Computed values

## Nb$_2$V$_3$Fe (P6$_3$/mmc), (10$\bar{1}$0) facet, 8.6 Å slab
r²SCAN results
surface formation energy: 2.88 J/m²

## AuAgIn (I4mm), (1 1 0) facet, 10.1 Å slab
r²SCAN results
surface formation energy: 0.48 J/m²